1. Ba3NCl3 (space group C2/m, no. 12): r2SCAN+rVV10 electron effective mass at 2° from the normal to the bc plane 0.44 mₑ, electron m* at 2° relative to the c axis 0.49 mₑ, effective electron mass in the b direction 0.52 mₑ
2. glaserite-type Na3Fe(PO4)2: r2SCAN+U effective electron mass in the b direction 16 mₑ
3. Y6MnBr10 (space group P-1): r2SCAN+rVV10 electron effective mass at 13° from [1−10] 6.7 mₑ, electron effective mass at 18° from [11−1] 8.2 mₑ, electron effective mass at 19° from [111] 45 mₑ
4. weberite-type Sm3TaO7 (space group C222_1, no. 20): DFT-r2SCAN electron effective mass along c 0.84 mₑ, effective electron mass in the b direction 2.1 mₑ, me*[100] 3.7 mₑ
5. C15H18N4 (space group P-1): r2SCAN+rVV10 electron effective mass at 9° from [10−1] 2.1 mₑ, electron effective mass at 31° from [1−10] 12 mₑ, electron effective mass at 20° from [111] 25 mₑ
6. NaScCl4 (space group C2/c, no. 15): r2SCAN+rVV10 electron m* at 6° relative to the c axis 2.2 mₑ, effective electron mass in the b direction 6.3 mₑ, electron effective mass at 6° from the normal to the bc plane 7.5 mₑ
7. Ca2NiPaO6 (space group C2/m): r2SCAN+U effective electron mass in the b direction 1.8 mₑ, conduction-band effective mass at 8° from the normal to the (001) plane 48 mₑ
8. BaCu2S2 (space group Fddd, no. 70): DFT-r2SCAN electron effective mass along c 0.42 mₑ, me*[100] 0.86 mₑ, effective electron mass in the b direction 1.0 mₑ
9. Ca2AlTiSi2O9F (space group P1, no. 1): DFT-r2SCAN effective electron mass in the b direction 1.5 mₑ
10. K3CeSc2S6 (space group C2/m, no. 12): DFT-r2SCAN effective electron mass in the b direction 0.86 mₑ, electron effective mass at 7° from the normal to the bc plane 0.91 mₑ, electron m* at 7° relative to the c axis 1.1 mₑ
11. MoNF3 (space group P-1, no. 2): r2SCAN+rVV10 electron effective mass at 8° from [110] 28 mₑ
12. Zn(BH4)2 (space group I4_122, no. 98): DFT-r2SCAN electron mass m* in the basal (ab) plane 1.0 mₑ, electron effective mass along c 0.37 mₑ
13. Tl3PuS3 (space group P2_1/m, no. 11): r2SCAN+rVV10 effective electron mass in the b direction 0.26 mₑ, conduction-band effective mass at 13° from the normal to the (001) plane 0.30 mₑ, electron effective mass along a direction 13° from [100] 0.65 mₑ
14. Ca2CdN2 (space group I4/mmm): DFT-r2SCAN electron mass m* in the basal (ab) plane 0.57 mₑ
15. K2IrO4 (space group C2/m, no. 12): DFT-r2SCAN effective electron mass in the b direction 2.1 mₑ, electron m* at 5° relative to the c axis 5.5 mₑ, electron effective mass at 5° from the normal to the bc plane 46 mₑ
16. C13H14O3 (space group P-1, no. 2): r2SCAN+rVV10 electron effective mass at 8° from [1−10] 2.0 mₑ, conduction-band effective mass at 12° from the normal to the (001) plane 5.3 mₑ, electron effective mass at 12° from [110] 13 mₑ
17. Rb3HfS3 (space group C2/m, no. 12): r2SCAN+rVV10 electron effective mass at 18° from [10−1] 0.91 mₑ, effective electron mass in the b direction 0.95 mₑ, electron effective mass at 10° from [101] 1.8 mₑ
18. AgMg2GaTe4 (space group I-42m, no. 121): r2SCAN+rVV10 electron mass m* in the basal (ab) plane 0.23 mₑ, electron effective mass along c 0.28 mₑ
19. Cs2DyErSe4 (space group P-3m1, no. 164): r2SCAN+rVV10 electron mass m* in the basal (ab) plane 0.45 mₑ, electron effective mass along c 0.55 mₑ
20. RbCuCdSe2 (space group Cmme, no. 67): r2SCAN+rVV10 effective electron mass in the b direction 0.22 mₑ, me*[100] 0.34 mₑ, electron effective mass along c 0.37 mₑ
21. AgIn3P2Se2 (space group P-4m2, no. 115): r2SCAN+rVV10 electron mass m* in the basal (ab) plane 0.069 mₑ, electron effective mass along c 0.090 mₑ
22. RbCoNbSe3 (space group P21/m): DFT-r2SCAN effective electron mass in the b direction 0.25 mₑ, electron m* at 3° relative to the c axis 8.6 mₑ, electron effective mass at 3° from the normal to the bc plane 38 mₑ
23. Cs2RbF3 (space group Immm, no. 71): DFT-r2SCAN me*[100] 0.44 mₑ, effective electron mass in the b direction 0.45 mₑ, electron effective mass along c 0.45 mₑ
24. CsNiThSe3 (space group P-1, no. 2): r2SCAN+rVV10 electron effective mass along a direction 2° from [100] 4.1 mₑ, conduction-band effective mass at 5° from the normal to the (001) plane 10 mₑ, effective mass of electrons at an angle of 5° to the crystallographic b axis 41 mₑ
25. Li4CrPaO6 (space group C2, no. 5): r2SCAN+U electron m* at 2° relative to the c axis 16 mₑ
26. PuClF2 (space group Cmcm, no. 63): DFT-r2SCAN effective electron mass in the b direction 9.2 mₑ, me*[100] 14 mₑ
27. PrYCu2O2S2 (space group P4mm, no. 99): DFT-r2SCAN electron mass m* in the basal (ab) plane 0.35 mₑ, electron effective mass along c 0.67 mₑ
28. K2BaRhO4 (space group I-4m2, no. 119): DFT-r2SCAN electron mass m* in the basal (ab) plane 4.6 mₑ, electron effective mass along c 7.8 mₑ
29. α-Fe2O3: r2SCAN+U electron mass m* in the basal (ab) plane 5.6 mₑ, electron effective mass along c 33 mₑ
30. NaAlNpO5 (space group C2/c, no. 15): DFT-r2SCAN electron m* at 2° relative to the c axis 1.7 mₑ, effective electron mass in the b direction 16 mₑ, electron effective mass at 2° from the normal to the bc plane 25 mₑ
31. Rb2PmUTe4 (space group P2/m, no. 10): r2SCAN+rVV10 conduction-band effective mass at 2° from the normal to the (001) plane 0.71 mₑ, effective mass of electrons in the plane perpendicular to that direction 0.38 mₑ
32. TlPr(SeO3)2 (space group C2/c, no. 15): DFT-r2SCAN electron effective mass at 9° from the normal to the bc plane 1.0 mₑ, effective electron mass in the b direction 1.1 mₑ, electron m* at 9° relative to the c axis 2.3 mₑ